First-principles data

O6 Sc3 Y1 [R3], neutral Y monovacancy, 40-atom cell by DFT-PBEsol → total spin moment per cell 3 μ_B, largest single-site spin moment (m_max) 0.435 μ_B
ordered Mg₀.₂Cd₀.₈S₀.₂Te₀.₈ [Cm], neutral Cd monovacancy (site 4 of 4), 30-atom cell by DFT-PBE (remark: doubtful) → total spin moment per cell 0.341 μ_B, largest single-site spin moment (m_max) 0.060 μ_B
Ga1 S1, Ge dopant on a Ga site in a sheet, 1 in 18 by DFT-PBEsol (remark: doubtful) → total spin moment per cell 0.500 μ_B, largest single-site spin moment (m_max) 0.065 μ_B
Ba1 Be3 O4 [P-62c], N dopant on an O site (5-fold site), 1 in 32 by DFT-r2SCAN → total spin moment per cell 1 μ_B, largest single-site spin moment (m_max) 0.547 μ_B